First-principles data

FeCo<sub>5</sub>Pt<sub>2</sub> (P4/mmm) / r2SCAN / net magnetic moment: 1.69 μB/atom
Fe<sub>4</sub>HfN<sub>5</sub> (R3m) / r2SCAN / net magnetic moment: 0.00 μB/atom